The removal of one surface atom as GeCl(g) on dimerized Ge(100)-(2×1) surface with one Cl per dimer atom, after 3.1 O/nm² are adsorbed (simulation cell with a 1.28 nm² cross-section parallel to the surface) was studied in RPBE//r2SCAN+rVV10 (remark: not checked against measurements; a rebuilt layer, which a real surface needn't reach; an upper bound), where its E_removal (easiest site found, any ligands from the surface) equals 2.57 eV.
Within RPBE//r2SCAN+rVV10, the removal of one surface atom as SiCl2(g) on initially bare Si(111), with adatoms and rest atoms (2×2), after adsorbing 1.3 Cl per nm² (1.53 nm² cell) (remark: not checked against measurements; an upper bound) is found to have an E_removal (easiest site found, any ligands from the surface) of 3.42 eV.
Within r2SCAN+rVV10, the removal of one surface atom as NH3(g) on rearranged form of bare β-Si3N4(0001), after adsorbing 6.0 HF per nm² (1.50 nm² cell) (remark: not checked against measurements; a rebuilt layer, which a real surface needn't reach; an upper bound) is found to have an E_removal (easiest site found, any ligands from the surface) of 6.07 eV.
Within RPBE//r2SCAN+rVV10, the removal of one surface atom as SrF2(g) on rearranged form of hydroxylated tetragonal SrTiO3(001), SrO-ended, with OH that bridge two Sr and lattice OH, after adsorbing 5.0 HF per nm² (1.21 nm² cell) (remark: not checked against measurements; a rebuilt layer, which a real surface needn't reach; an upper bound) is found to have an E_removal (easiest site found, any ligands from the surface) of 2.48 eV.
The removal of one surface atom as WF4(g) on W(100) slab, initially bare, with F surface coverage of 15.0 atoms per square nanometre (simulation cell with a 0.80 nm² cross-section parallel to the surface) was studied in r2SCAN+rVV10 (remark: not checked against measurements; an upper bound; r2SCAN+rVV10's magnetism here may be an artefact), where its E_removal (easiest site found, any ligands from the surface) equals 6.04 eV.
The removal of one surface atom as PBr3(g) on initially bare InP(110), after adsorbing 8.2 Br per nm² (1.47 nm² cell) was studied in HSE06//r2SCAN+rVV10 (remark: not checked against measurements; a rebuilt layer, which a real surface needn't reach; an upper bound), where its E_removal (easiest site found, any ligands from the surface) equals 3.11 eV.
Within r2SCAN+rVV10, the removal of one surface atom as Zr(g) on initially clean ZrN(100) after adsorption of 9.5 O atoms per nm² (simulation cell with a 0.84 nm² cross-section parallel to the surface) (remark: not checked against measurements; a rebuilt layer, which a real surface needn't reach; an upper bound; the slab may be too thin) is found to have an E_removal (easiest site found, any ligands from the surface) of 11.13 eV.